formula & case & method & remark & transition level above valence band of amorphous InGaZnO4 (+5/+3) [eV] \\
\hline
C_O with added F near the a-Al2O3/a-InGaZnO4 interface & depth in a-InGaZnO4 = 2.8 Å, relative to interface 1 & HSE & one site in one model; the glass itself may hold the carrier; includes a wider rearrangement of the stack; an unsure charge correction; this method missed its lab check & 2.57 \\